{"formula": "amorphous indium gallium zinc oxide with an atomic ratio of In:Ga:Zn = 1:3:6", "case": "O atom (bonded to 1 Ga and 3 Zn at 1.90 to 2.02 Å), pristine structure from quench run 4", "xc": "r²SCAN", "remark": "such values missed their lab check; a learned potential made the glass", "C_Q(¹⁷O) [MHz]": -2.49, "quadrupolar asymmetry parameter ηQ": 0.50}
{"formula": "a-InGaZnO4 at a low density of 5.24 g/cm³", "case": "O atom (bonded to 2 In and 1 Ga; 3.29 Å from the defect) at an O vacancy (charge 0; the missing O was bonded to 2 Ga and 1 Zn; nearest metals Zn at 1.4 Å, Ga at 1.7 Å, Ga at 2.8 Å, Ga at 3.6 Å and In at 3.7 Å)", "xc": "HSE06 on r2SCAN geometries", "remark": "such values missed their lab check; a learned potential made the glass", "C_Q(¹⁷O) [MHz]": 5.06}